Computed values

DFT-PBEsol predicts that HgBa₄Si (P2₁/m, no. 11) has a net moment of 0.0 μB per atom. DFT (r2SCAN) predicts that InIrCa₄ (C2/c, no. 15) has a net moment of 0.0 μB per atom. DFT (r2SCAN) gives chalcopyrite GaCuSe₂ (I-42d, no. 122) a net moment of 0.0 μB per atom. r2SCAN+rVV10 predicts that KLaIn4I8 (I-4) has a net moment of 0.0 μB per atom. r2SCAN+rVV10 gives Sm3Ni6Sb5 (P63/m) (remark: 4f moments left out) a net moment of 0.0 μB per atom. DFT (r2SCAN) predicts that CuAg₂F₈ (P2₁/c, no. 14) has a net moment of 0.1 μB per atom. DFT (r2SCAN) predicts that OsLa₄CI₂ (P-3m1, no. 164) has a net moment of 0.0 μB per atom. DFT (r2SCAN) gives Zr3Ti5Re (P1) a net moment of 0.0 μB per atom.